Simulation summary

When Cl* + HI* → I* + HCl* on Mo(110) is calculated with r2SCAN+rVV10//rev-vdW-DF2 (remark: the same calculation in rev-vdW-DF2 missed its lab check), the ΔE‡ from the separately adsorbed reactants is 0.22 eV.

When the reaction cod* + O* → cyclo[CH2CH2CHCHCH2CHCHCH]* + OH* on Rh(211) (cod: 1,5-cyclooctadiene) is calculated with rev-vdW-DF2 (remark: this method missed its lab check), the ΔE‡ from the separately adsorbed reactants is 1.50 eV.

When *CH$_{3}$NC(CH$_{3}$)NC + *O → *CH$_{2}$NC(CH$_{3}$)NC + *OH on Ru(10-15) is calculated with r2SCAN+rVV10//rev-vdW-DF2 (remark: the same calculation in rev-vdW-DF2 missed its lab check), the ΔE‡ from the separately adsorbed reactants is 1.52 eV.

When the step from cyclo[CCCH$_{2}$CHCCHCH$_{2}$CH]* and O* (initial state) to cyclo[CCCH$_{2}$CHCCCH$_{2}$CH]* and OH* (final state) on the Ir(111) facet is calculated with rev-vdW-DF2 (remark: this method missed its lab check; a much lower path may exist), the ΔE‡ from the separately adsorbed reactants is 1.50 eV.

We ran rev-vdW-DF2 on the reaction Nb(N(CH3)2)2* + H* → Nb(N(CH3)2)* + HN(CH3)2* on Si-terminated NbSi2(10-12) (remark: this method missed its lab check) and found that its ΔE‡ from the separately adsorbed reactants is 1.37 eV.

We ran r2SCAN+rVV10//rev-vdW-DF2 on the reaction RhCl(CO)2* + Si* → Rh(CO)2* + SiCl* on Si-terminated MnP-type RhSi(011) (axes b < a < c) (remark: the same calculation in rev-vdW-DF2 missed its lab check) and found that its ΔE‡ from the separately adsorbed reactants is 0.92 eV.

When the step in which adsorbed Al(CH$_{3}$)$_{2}$Cl and adsorbed RhCl(CO)$_{2}$ react to give adsorbed Al(CH$_{3}$)$_{2}$Cl$_{2}$ and adsorbed Rh(CO)$_{2}$ on Al/Rh-terminated RhAl(110) is calculated with RPBE//rev-vdW-DF2 (remark: close to its periodic image, so may depend on the cell's size; only an estimate, as no saddle converged; further bonds break past the saddle), the ΔE‡ from the separately adsorbed reactants is 0.78 eV.

We ran optB88-vdW//rev-vdW-DF2 on O* + HI* → I* + OH* on W(110) (remark: the same calculation in rev-vdW-DF2 missed its lab check) and found that its ΔE‡ from the separately adsorbed reactants is 0.18 eV.

We ran optB88-vdW//rev-vdW-DF2 on the reaction CoCl* + H* → Co* + HCl* on Co/Si-terminated CoSi(100) (remark: the same calculation in rev-vdW-DF2 missed its lab check; the saddle is mainly another motion than the bond's breaking) and found that its ΔE‡ from the separately adsorbed reactants is 1.81 eV.